Calculated properties

NaLi5P2 (space group P3m1) | GW (G0W0@PBE) | calculated E_g (direct): 2.531 eV